{"compound": "single gas-phase pair of neutral Te and Re atoms", "system": "lowest-lying state found, measured from the free-atom dissociation limit", "method": "scalar-relativistic ωB97M-V", "remark": "not checked against measurements", "V(r = 0.9 Å) [eV]": 482.9, "V(r = 1 Å) [eV]": 308.1}